First-principles data

formula	case	method	remark	result
*MoOF2 → *MoOF + *F over Mo(321)	-	RPBE//rev-vdW-DF2	no saddle was found on the path	energy of the proposed path's top above the adsorbed reactant 0.13 eV
the reaction H2* → 2 H* on Ru(10-15) precovered with 11.8 O per nm²	1.35 nm² cell	rev-vdW-DF2	this method missed its lab check on clean surfaces' barriers; the search may have missed a lower arrangement of the layer; no saddle, and the path may rise further	energy of the proposed path's top above the adsorbed reactant 0.10 eV; energy of the proposed path's top above the separately adsorbed products 0.01 eV; energy of the proposed path's top relative to the gas-phase reactant -0.24 eV